Calculated properties

wurtzite ZnO (P63mc), Tc on Zn's site, charge +1, spin 2, about Cs symmetry, nucleus: O with 3 Zn at 1.95 to 1.98 Å and 1 Tc at 2.19 Å, 2.19 Å from the atom with the most spin
functional: PBEsol on HSE06 geometries
isotropic part of the ¹⁷O hyperfine tensor: -22.9 MHz
anisotropic part b of the ¹⁷O hyperfine interaction (A∥ = a_iso + 2b): -1.52 MHz
nuclear quadrupole coupling constant of ¹⁷O: -0.59 MHz
Voronoi spin population of the atom: 0.156 electrons

InGaZnO4 quenched into the amorphous state at 3 K ps⁻¹, In atom (bonded to 5 O; 2.65 Å from the defect) at an O vacancy holding two H (charge +2; as one H on metal and a hydroxyl; the missing O was bonded to 2 In and 2 Zn; nearest metals In at 2.1 Å, In at 2.1 Å, Zn at 2.2 Å, Zn at 2.5 Å and Ga at 3.4 Å)
functional: r2SCAN
remark: not checked against measurements; a learned potential made the glass; without the cell's charged background, about 0.2 eV higher per unit of positive charge; with the core hole its sign may differ
In 1s binding energy shift without final-state effects, relative to the In average in the defect-free film: -0.13 eV
initial-state In 1s core-level binding energy shift relative to the same atom in the defect-free structure: 0.08 eV